First-principles data

| compound | case | theory | remark | result |
|---|---|---|---|---|
| N_O defect in a-In-Ga-Zn-O with a cation ratio of In:Ga:Zn = 1:4:1 | in place of an O atom that had three Ga neighbors at 1.83, 1.92 and 2.15 Å, Fermi level at the bottom of the conduction band, with 1/2 N2 and 1/2 O2 as references | HSE06 (relaxed in HSE06) | a learned potential made the glass; not checked against measurements, and a related check on crystals missed; one site in one model; includes a lasting rearrangement of the glass | charged-state formation energy (q = +1) 5.58 eV |
| Zn(C2H5)2F/Mo(110) | - | r²SCAN+rVV10//rev-vdW-DF2 | the same calculation in rev-vdW-DF2 missed its lab check; a bond is so stretched that an adsorbate may be little more than its pieces; some starts fell apart, so it may be short-lived | ΔE_form (ref. Zn(s), CH4(g), HF(g), H2(g)) 0.95 eV |
| Ru(CO)2 adsorbed on Ru(0001) | - | rev-vdW-DF2 | this method missed its lab check | ΔE_form (ref. Ru(s), CH4(g), H2O(g), H2(g)) 2.80 eV |
| SiF2N(CH3)2 adsorbed on Ni-terminated δ-Ni2Si(100) (axes b < a < c) | - | RPBE//rev-vdW-DF2 | the same calculation in rev-vdW-DF2 missed its lab check | E_form relative to CH4, NH3, SiH4, HF and H2 gases -1.20 eV |
| amorphous InGaZnO4 with one O atom replaced by F | Fermi level at the conduction band edge, reference states ½F2 and ½O2, oxygen site with original nearest neighbors Zn (1.91 Å) and In (2.16, 2.16, 2.29 Å) | DD-PBE0 | a learned potential made the glass; not checked against measurements; one site in one model; includes a lasting rearrangement of the glass | charged-state formation energy (q = -1) 1.04 eV |
| interstitial F in amorphous In-Ga-Zn oxide (In:Ga:Zn = 1:3:6) | at a site where it rests at charge -1 as a fluoride ion, with F bonded to Zn at 2.00 Å, Zn at 2.19 Å, Zn at 2.26 Å, Fermi level at the conduction band minimum, against ½F2 | HISS | a learned potential made the glass; not checked against measurements; one site in one model | charged-state formation energy (q = -1) -3.95 eV |
| CH2C adsorbed on Si-terminated ZrSi2(021) (axes c < a < b) | - | r²SCAN+rVV10//rev-vdW-DF2 | the same calculation in rev-vdW-DF2 missed its lab check | formation energy referenced to gas-phase CH4 and H2 2.50 eV |
| F on O's site in amorphous In-Ga-Zn oxide (In:Ga:Zn = 2:1:2) | mean over sites, Fermi level at the conduction band minimum, against ½F2 and ½O2 | HSE06 (relaxed in HSE06) | a learned potential made the glass; not checked against measurements; some sites trap no further electrons; some of its traps are shallow in r2SCAN, and may ionise in a larger cell | charged-state formation energy (q = -1) 0.78 eV |
| SiHBr2 adsorbed on Si-terminated C54-TiSi2(111) | - | optB88-vdW//rev-vdW-DF2 | the same calculation in rev-vdW-DF2 missed its lab check | formation energy referenced to gas-phase HBr, SiH4 and H2 -2.44 eV |
| O vacancy in the vicinity of the a-In3GaZn2O8/a-HfO2 interface | with the Fermi level at the a-In3GaZn2O8 VBM and O2 molecules as reference state, 3.3 Å into a-HfO2 from interface 1, 4 hafnium neighbors | HISS | one site in one model; a nearby site is lower; a lower state of another sort isn't counted; includes a wider rearrangement of the stack; not converged with the cell's size; a lower structure may be missing; not checked against measurements | ΔHf (q = +2) -2.12 eV |
| interstitial oxygen in amorphous indium zinc oxide (In:Zn = 1:5) | at a site where it rests at charge 0 as a peroxide ion, with O bonded to In at 2.19 Å, Zn at 2.32 Å, and O bonded to Zn at 1.99 Å, Zn at 2.02 Å, In at 2.34 Å, Fermi level at the conduction band minimum, against ½O2 | r2SCAN | a learned potential made the glass; not checked against measurements, and a related check on crystals missed; one site in one model; includes a lasting rearrangement of the glass; the holes would rather be in the valence band | charged-state formation energy (q = 0) 0.53 eV |
| CH3N(C)CH2CH2N(C)CH2 on Al/Co-terminated CoAl(110) | - | r²SCAN+rVV10//rev-vdW-DF2 | the same calculation in rev-vdW-DF2 missed its lab check; the slab's lower magnetic state isn't used | formation energy referenced to gas-phase CH4, NH3 and H2 6.85 eV |
| an interstitial N2 molecule in amorphous In-Ga-Zn oxide (In:Ga:Zn = 2:1:1) | at a site beside a void where it rests at charge 0 as an N2 molecule, with N bonded to no metal, and N bonded to no metal, Fermi level at the conduction band minimum, against N2 gas | HSE06 | a learned potential made the glass; not checked against measurements; without dispersion; one site in one model | charged-state formation energy (q = 0) 1.46 eV |
| C(ads) as an atomic adsorbate on Si-terminated NbSi2(10-12) | - | rev-vdW-DF2 | this method missed its lab check | formation energy referenced to gas-phase CH4 and H2 1.77 eV |
| F_O defect in a-In-Ga-Zn-O with a cation ratio of In:Ga:Zn = 4:1:1 | O site, original bond lengths Ga–O 1.98 Å, Zn–O 2.05 Å, In–O 2.11 and 2.21 Å, EF at the CBM, referenced to ½F2 and ½O2 | r2SCAN | a learned potential made the glass; not checked against measurements; one site in one model; may include the glass's own relaxation | charged-state formation energy (q = +1) -1.26 eV |
| CH3CHCHN(CH2)CH2 on Si-terminated NiSi2(111) | - | r²SCAN+rVV10//rev-vdW-DF2 | the same calculation in rev-vdW-DF2 missed its lab check | formation energy referenced to gas-phase CH4, NH3 and H2 4.47 eV |
| WO(C2H5)F3/W(110) | - | optB88-vdW//rev-vdW-DF2 | the same calculation in rev-vdW-DF2 missed its lab check | formation energy E_f with respect to solid tungsten and gaseous CH4, HF, H2O and H2 -3.49 eV |
| Al(CH2CHCH2)(N(CH3)2) adsorption on Al/Ni-terminated NiAl(110) | - | rev-vdW-DF2 | this method missed its lab check | ΔE_form (ref. Al(s), CH4(g), NH3(g), H2(g)) 2.97 eV |
| H interstitial (H_i) near the interface, o-Hf0.5Zr0.5O2(100) on a-SiO2 | 4.0 Å into the orthorhombic Hf0.5Zr0.5O2 from interface 2, bonded to 1 O at charge +1, bonded to 2 Hf + 1 Zr at charge -1, Fermi level at the VBM of orthorhombic Hf0.5Zr0.5O2, against H2 molecules | HSE06 | one site in one model; the H stays a proton, with its electrons on the stack's own atoms; not checked against measurements | ΔHf (q = 0) 2.24 eV |
| F_O defect in a-In-Zn-O (In/Zn = 1/1) | EF = EC, relative to ½F2 and ½O2, O site bonded in the pristine host to Zn at 1.92, 1.96 and 2.04 Å and In at 2.21 Å | HSE06 (relaxed in HSE06) | a learned potential made the glass; not checked against measurements; one site in one model; includes a lasting rearrangement of the glass | charged-state formation energy (q = +1) -1.77 eV |
| CH2CC adsorbed on Al/Ir-terminated IrAl(110) | - | r²SCAN+rVV10//rev-vdW-DF2 | the same calculation in rev-vdW-DF2 missed its lab check | formation energy referenced to gas-phase CH4 and H2 4.23 eV |
| C2H5 on Si/Ti-terminated Ti5Si3(0001) | - | optB88-vdW//rev-vdW-DF2 | the same calculation in rev-vdW-DF2 missed its lab check; the program warned about an electronic state | formation energy referenced to gas-phase CH4 and H2 -0.16 eV |
| N on O's site in amorphous In2O3 | at an O site originally bonded to In at 2.04 Å, In at 2.05 Å, In at 2.10 Å, Fermi level at the conduction band minimum, against ½N2 and ½O2 | r2SCAN | a learned potential made the glass; not checked against measurements, and a related check on crystals missed; a single hole may be bound too weakly; one site in one model; may include the glass's own relaxation | charged-state formation energy (q = 0) 4.53 eV |
| Al(CH3CH(CH3)O)Cl adsorbed on Al-terminated γ-TiAl(110) | - | r²SCAN+rVV10//rev-vdW-DF2 | the same calculation in rev-vdW-DF2 missed its lab check; the slab's lower magnetic state isn't used | formation energy E_f with respect to solid aluminum and gaseous CH4, H2O, HCl and H2 -1.64 eV |